| crystal | space group | system | method | remark | result |
|---|---|---|---|---|---|
| GeF$_4$ adsorbed on silanol-terminated α-cristobalite SiO$_2$(101), 4.9 single (non-geminal) silanols per nm² | - | coverage 0.61 per nm², intact | RPBE-D3//r2SCAN+rVV10 | the same calculation in r2SCAN+rVV10 missed its lab check; at best metastable, as a reacted form is lower in r2SCAN+rVV10 | adsorption energy (negative if bound) -0.29 eV |
| cubic TiN | Fm$\bar{3}$m, no. 225 | neutral missing nitrogen atom (v$_{\mathrm{N}}$), rich limits set by the pure elements or spontaneous vacancies, ignoring other compounds | DFT (r2SCAN) | not checked against measurements | formation energy under Ti-rich conditions 0.00 eV; formation energy under N-rich conditions 2.22 eV |